Compound & Space group & Method & Remark & Energy of mixing from Mg3HgTe4 and Mg3HgSe4 in the P-43m structure [meV/atom] \\
\hline
ordered Mg0.75Hg0.25Te0.5Se0.5 & Cmm2 & MS2 & doubtful: it includes the strain energy of another functional's geometry & 14.67 \\